Computed values

a-In–Ga–Zn–O with cation ratio In:Ga:Zn = 3:2:1, O atom (bonded to 2 Ga and 1 Zn at 1.83 to 1.96 Å), quenched, defect-free, sample ID 5 by r²SCAN (remark: such values missed their lab check; a learned potential made the glass) → nuclear quadrupole coupling constant C_Q of ¹⁷O 4.09 MHz, η (EFG) 0.34